DFT results

Formula & Space group & Functional & DOS at the Fermi level [per eV per atom] \\
\hline
C40 VGe2 & P6422 & r2SCAN & 0.38 \\
Ca4Ni3Cu & Pmm2 & r2SCAN & 0.55 \\
Mg3InGa12 & P4/mmm & r2SCAN & 0.33 \\
Hf4Fe3Cu & P4/mmm & r2SCAN & 0.55 \\
La2Ag & P4/mmm & r2SCAN & 1.16 \\
SrMg9Al3 & C2/m & r2SCAN & 0.36 \\
Ba2RuNbO6 & Fm-3m & r2SCAN & 0.35 \\
Sr2AgZn3 & Imm2 & r2SCAN & 0.71 \\
Cu7Al3 & C2/m & r2SCAN & 0.25 \\
ZrMnGa2 & P4/mmm & r2SCAN & 0.40 \\
Ca8Sb5Te & I-4 & r²SCAN+rVV10 & 0.45 \\
NiAu4Zn3 & P4/mmm & r2SCAN & 0.36 \\
Y6SbS5 & C2/m & r2SCAN & 0.40 \\
Ti4Ni2N & Fd-3m & r2SCAN & 0.79 \\
HfPdGa & P-62m & r2SCAN & 0.25 \\
CaAgIn3 & P21/m & r2SCAN & 0.32 \\
Mg2As & I4/mmm & r2SCAN & 0.16 \\
Ru5Pt & Amm2 & r2SCAN & 0.73 \\
Cs4TlPb3F12 & Im-3m & r2SCAN & 0.17 \\
Y5Ru4Pd & P4/mmm & r2SCAN & 0.49 \\
NiInO3 & Pnma & r²SCAN+U & 0.14 \\
CaAuGa4 & Cmcm & r2SCAN & 0.22 \\
Sr2Mg12Sn7 & P-6 & r2SCAN & 0.16 \\
Ba2RhAuN & P4/mmm & r²SCAN+rVV10 & 0.39 \\
Rh2TiIn & Fm-3m & r2SCAN & 0.84 \\
HfTiTa14 & Cmmm & r2SCAN & 1.36 \\
Ca2AuGa3Al4 & P-4m2 & r2SCAN & 0.21 \\
CrB-type ZrAl & Cmcm & r2SCAN & 0.58 \\
La3YCo2 & C2/m & r2SCAN & 0.95 \\
Y2Ru2Al & Cmce & r2SCAN & 0.64 \\
Mg8InSn4 & Pm-3m & r2SCAN & 0.28 \\
Y2Mn2GeSiC & Cm & r2SCAN & 0.44 \\